Calculated properties

- (101) surface of α-cristobalite SiO₂ with 4.9 Q³ silanols/nm², band of the O-H stretch of hydrogen-bonded OH bonded to Si (the lower in wavenumber of 2 such; one mode per cell) at the reacting site after the step O-SiMe3* + ZrCp(NMe2)3 → O-Zr(C5H5)(NMe2)2* + SiMe3(NMe2) (earlier: SiMe3(NMe2) binds at O-H and loses NMe2 as HNMe2), cell area 1.6 nm²: r²SCAN+rVV10 (remark: the product may have lower forms) average length of the stretching bonds 1.024 Å, longitudinal interatomic force constant (Cartesian IFC) of the bond 24.9 eV/Å², H···N hydrogen bond distance 1.65 Å